tantalum diarsenide [I4/mmm]; PBEsol; enthalpy of formation: -0.32 eV/atom